Calculated properties

Within AM05+U, orthorhombic Ti$_4$MgCaO$_8$ in #38 (remark: doubtful: it includes the strain energy of another functional's geometry) is found to have an excess enthalpy over a mechanical mixture of Cmcm CaTi$_2$O$_4$ and Cmcm MgTi$_2$O$_4$ of 11.02 meV per atom.